{"compound": "the reaction AlHI2* → AlHI* + I* on Al/Rh-terminated RhAl(110)", "method": "RPBE//rev-vdW-DF2", "remark": "this method puts whole depositions too far uphill; a bond is so stretched that an adsorbate may be little more than its pieces", "reaction energy (each species adsorbed separately) [eV]": -0.75}
{"compound": "polar orthorhombic (Pca21) Hf0.5Zr0.5O2 with La on 12.5% of the cation sites and compensating vacancies on 3.12% of the O sites", "system": "(001) film at 0% biaxial strain, one quasi-random Hf14Zr14La4O62 cell, single domain, axis 1 the long one and 3 along the polarization as counted from fluorite", "method": "r²SCAN", "remark": "not checked against measurements", "piezoelectric constant d33,f of a clamped film (along its normal) [pm/V]": -1.46}
{"compound": "α-Al2O3", "system": "point defect Sr_Al, 1E20 defects/cm3 of charge -1, Sr relaxes away from the ideal site, no phonon scattering by carriers, direction-averaged", "method": "HSE06 (partly with r2SCAN force constants) + T-matrix and Boltzmann transport", "remark": "the same calculation in r2SCAN missed its lab check on dopants that give free carriers", "lattice thermal conductivity at 300 K (with only the defect's mass change) [W/(m K)]": 30.9}
{"compound": "polar orthorhombic (Pca21) ZrO2 with Mg on 3.12% of the cation sites and compensating vacancies on 1.56% of the O sites", "system": "(111) growth plane, +3% biaxial strain, disorder represented by a single quasi-random Zr31MgO63 supercell", "method": "HSE06 on r2SCAN+rVV10 geometries", "remark": "not checked against measurements; the polar phase is strongly distorted", "calculated band gap (counting any defect levels) [eV]": 5.21}